| Compound | Symmetry | System | Functional | Result |
|---|---|---|---|---|
| CaTlBr3 | P2_1/m | - | r2SCAN+rVV10 | a-axis lattice constant 8.675 Å; unit-cell edge length b 4.279 Å; length of lattice vector c 9.079 Å; theoretical density 4.795 g/cm³; average nearest-neighbor distance ⟨d_NN⟩ 2.917 Å; ∠(a, c) of the conventional cell 95.75 deg |
| MgHgSe2 | I-42d | point defect Ga(Mg), 1 of 10 replaced | DFT (r2SCAN) | a-axis lattice constant 6.055 Å; length of lattice vector c 12.18 Å; mean distance between the dopant and its 4 nearest neighbours 2.453 Å; ΔV_atom/V_atom 0.344 % |
| Ag2CdSiSeTe3 | Cm | - | DFT (r2SCAN) | a-axis lattice constant 8.703 Å; unit-cell edge length b 8.814 Å; length of lattice vector c 7.573 Å |
| MgIr4Zn2Ga | P4/mmm | - | DFT (r2SCAN) | a-axis lattice constant 4.272 Å; length of lattice vector c 6.064 Å |
| Ni3Bi2Se2 | C2/m | - | DFT (r2SCAN) | a-axis lattice constant 11.22 Å; unit-cell edge length b 8.210 Å; length of lattice vector c 8.093 Å |
| Pt3Al | P4/mbm | Li substituting for Al, 1 in 8 | DFT (r2SCAN) | a-axis lattice constant 5.458 Å; length of lattice vector c 7.880 Å; mean distance between the dopant and its 10 nearest neighbours 2.681 Å; ΔV_atom/V_atom -0.509 % |
| Au2Ag5Zn4 | C2/m | point defect Ni(Zn) (next to 7 Ag, 2 Au and 3 Zn), 1 of 12 replaced | DFT (r2SCAN) | a-axis lattice constant 9.165 Å; unit-cell edge length b 4.043 Å; length of lattice vector c 9.706 Å; mean distance between the dopant and its 12 nearest neighbours 2.775 Å; ΔV_atom/V_atom -0.626 % |
| La2Ru3Co | R-3m | - | DFT (r2SCAN) | a-axis lattice constant 5.392 Å; length of lattice vector c 13.16 Å |
| Ag5Cu4 | P-3m1 | - | DFT (r2SCAN) | a-axis lattice constant 2.794 Å; length of lattice vector c 19.79 Å; theoretical density 9.852 g/cm³; average nearest-neighbor distance ⟨d_NN⟩ 2.635 Å; min. internuclear distance 2.479 Å |
| Zr6FeAs2 | P-62m | - | DFT (r2SCAN) | a-axis lattice constant 7.522 Å; length of lattice vector c 3.555 Å |
| Mg2V2O7 | C2/c | - | DFT (r2SCAN) | a-axis lattice constant 7.506 Å; unit-cell edge length b 8.292 Å; length of lattice vector c 10.12 Å |
| CaN6 | Fddd | point defect Se(N) (2-fold site), 1 of 36 replaced | hybrid DFT (HSE06) | a-axis lattice constant 5.971 Å; unit-cell edge length b 11.18 Å; length of lattice vector c 11.50 Å; mean distance between the dopant and its 2 nearest neighbours 1.662 Å; ΔV_atom/V_atom 1.896 % |